## Ba2N (space group R-3m)
r2SCAN+D3(BJ) results
remark: doubtful: it includes the strain energy of another functional's geometry
ΔE_f: -0.66 eV/atom

## Ga3CuGd (100) (space group I4mm), thickness t = 4.1 Å
HSE results
remark: doubtful: it includes the strain energy of another functional's geometry
surface energy per unit area: 1.13 J/m2

## Sc3Pt2Al (space group Immm)
r²SCAN results
computed band gap E_g: 0.00 eV

## ZrSiTe (space group P4/nmm), sheet, 2 layers
rev-vdW-DF2 results
remark: doubtful
vacuum work function: 4.93 eV

## Hg3Cd3S2Se4 (space group P1)
PET-OMAD-S (machine-learned potential) results
bulk modulus B_0: 53 GPa

## Ag2SO3 (space group P21/c), (001) surface, 14.1 Å film
rVV10 results
electron affinity: 3.75 eV

## AuCsTe (space group Pmma), neutral antisite Au on the Cs sublattice (Au_Cs), 24-atom host supercell, chemical potentials taken from the elemental phases
HSE results
defect formation energy: 2.28 eV

## Ni2HfTe3 (001) (space group C2/m), thickness t = 21.3 Å
r²SCAN results
average nearest-neighbour interatomic distance: 2.530 Å
slab thickness d between the centres of the outermost atoms: 19.67 Å
shortest interatomic contact: 2.436 Å

## PdTa2 (100) (space group P4/nmm), thickness t = 8.2 Å
r²SCAN results
vacuum work function: 3.93 eV

## NbHf3C4 (space group Cmmm)
HSE12s results
D(E) averaged from about 0.4 eV below to about 0.4 eV above E_F: 0.171 states/eV per atom

## TiZrN2 (space group I4_1/amd)
r²SCAN results
atomic volume: 10.9 Å^3/atom

## NiCo2Te6 (space group P-31m), atomically thin sheet, 1-layer
rVV10 results
remark: doubtful: the k-mesh, or the interpolation on it, may be too coarse
D(E) averaged from about 0.2 eV below to about 0.2 eV above E_F: 0.472 states/eV per atom